DFT results

At the RPBE//r2SCAN+rVV10 level, an inhibitor layer of imidazole (bound by imidazole → C3H3N2* + ½ H2) on Ru (0001), bare (supercell area of 1.57 nm²) (remark: r2SCAN+rVV10 missed its lab check on layers' densities and losses; this form may be reached only by further steps) shows a saturation uptake per unit area, until sites run out or further molecules gain over 1.5 eV less than the first of 4.4 molecules per nm².
According to optB88-vdW//r2SCAN+rVV10, an inhibitor layer of (dimethylamino)trimethylsilane (bound by SiMe3(NMe2) → SiC5H14N* + ½ H2) on Ir (111), bare (supercell area of 1.59 nm²) (remark: r2SCAN+rVV10 missed its lab check on layers' densities and losses) has a saturation uptake per unit area, until sites run out or further molecules gain over 0.8 eV less than the first of 1.9 molecules per nm².
According to rev-vdW-DF2//r2SCAN+rVV10, an inhibitor layer of butanethiol (bound by BuSH + OH* → C4H9S* + H2O) on hydroxylated m-HfO2(-111) (2.3 terminal OH/nm², 2.3 bridging OH/nm²) (supercell area of 1.31 nm²) (remark: r2SCAN+rVV10 missed its lab check on layers' densities and losses; the full layer is unfavourable at 200 °C and 100 Pa) has a saturation uptake per unit area, until sites run out or further molecules gain over 0.7 eV less than the first of 3.8 molecules per nm².
According to ωB97M-V//r2SCAN+rVV10, an inhibitor layer of (dimethylamino)trimethylsilane (bound by SiMe3(NMe2) → SiC4H12N* + CH3*) on bare noncrystalline Al2O3 (supercell area of 1.11 nm²) (remark: r2SCAN+rVV10 missed its lab check on layers' densities and losses; one more molecule would fit; one patch of a glass that a learned potential made) has a saturation uptake per unit area, until sites run out or further molecules gain over 0.6 eV less than the first of 0.9 molecules per nm².